Computed values

| Compound | System | Functional | Remark | Result |
|---|---|---|---|---|
| amorphous SiO2 film surface with an areal OH density of 4.1/nm² | RuO4 adsorbed on a full inhibitor layer of pivalic acid (bound by tBuCOOH + OH* → C5H9O2* + H2O; 2.8 per nm²), 1.45 nm² cell, gas at 10 Pa | transition-state theory on HSE06-D3(BJ)//r²SCAN+rVV10 | not checked against measurements; one patch of a glass that a learned potential made; the slab has a lower form; with estimated vibrations | log10 of the equilibrium fractional coverage by the intact molecule, ignoring reactions (250 °C) -6.5 |
| amorphous InGaZnO4 of low density (5.24 g/cm³) | O atom (bonded to 1 In, 1 Ga and 2 Zn; 3.61 Å from the defect) at interstitial H (charge -1; as a hydroxyl; nearest metals Ga at 2.5 Å, Ga at 2.7 Å, In at 2.7 Å, Ga at 3.3 Å and Zn at 3.3 Å) | r²SCAN | not checked against measurements; a learned potential made the glass; metals trap two of the electrons, and in HSE06 such forms are almost never as stable as charge +1; includes a lasting rearrangement of the glass; without the cell's charged background, about 0.2 eV higher per unit of positive charge; with the core hole its sign may differ | initial-state O 1s binding-energy shift (relative to its element's mean in the defect-free film) 0.62 eV; initial-state O 1s binding-energy shift (relative to the same atom without the defect) -0.15 eV |